## Fr3CoO3 (P21/m)
r²SCAN+U+rVV10 results
VB1–VB2 splitting in the spin channel of the VBM: 0.02 eV

## K2Co(SeO4)2·6H2O Tutton's salt
r²SCAN+U results
VB1–VB2 splitting in the spin channel of the VBM: 0.00 eV
ΔE to VB top of opposite spin: 0.28 eV